DFT results

formula	symmetry	theory	nearest neighbours (Ti–Ru) [Å]	nearest neighbours (Ru–Ru) [Å]	nearest neighbours (Ti–Pt) [Å]
PtRuTi	Cm	DFT-r2SCAN	2.62	2.67	2.68